Formula  Symmetry  Case  Theory  Remark  Result
Bi3InO6  R-3  As substituting for O (4-fold site), 1 in 24  GW (G₀W₀@r2SCAN)  -  calculated gap between filled and empty levels 1.255 eV
LaRuIrP2  #119  -  PBEsol  -  volume 17.4 Å³ per atom
TaW2MoN4  P-6m2  (11-20) surface, 5.7 Å film  HSE06  -  density of states within about 0.2 eV of the Fermi level 0.275 states/eV per atom
PtCuAl6  P4/mmm  neutral Cu-on-Al antisite (site 1 of 3), 32-atom cell, from the pure elements  SevenNet-0 (machine-learned potential)  -  formation energy 0.19 eV
PtPd3Ni4  #12  -  r²SCAN  -  lattice constant a 5.408 Å; lattice constant b 5.402 Å; lattice constant c 7.611 Å
CaHfS3  Pnma  (100) surface, 7.0 Å film  r2SCAN+SOC  doubtful: it includes the strain energy of another functional's geometry  surface energy 0.70 J/m²
HHgOF  #31  -  HSE06  doubtful  hole mass (harmonic mean over directions) 1.403 m_e
CoAuCuSn3  #164  -  PBEsol  -  density of states within about 0.4 eV of the Fermi level 0.506 states/eV per atom; shear modulus (Hill average) 42.62 GPa; Young's modulus (Hill average) 113.1 GPa; elastic constant C11 150.1 GPa; elastic constant C12 96.13 GPa; elastic constant C13 76.62 GPa
TiRh4Al5  #123  -  HSE06  doubtful: it includes the strain energy of another functional's geometry  formation energy -1.17 eV per atom
Sc2Zn2Al  #127  -  PBEsol  doubtful  density of states within about 0.2 eV of the Fermi level 0.633 states/eV per atom
V3Co7  C2/m  Mn substituting for V (next to 12 Co), 1 in 9  PBEsol  -  lattice constant a 12.67 Å; lattice constant b 3.482 Å; lattice constant c 4.921 Å; mean distance from the doped site to its 12 nearest neighbours 2.463 Å; change in volume per atom -0.244 %
MnSe2O5 (001) surface  #15  slab thickness = 10.2 Å  PBEsol  -  net magnetic moment 0.62 μB per atom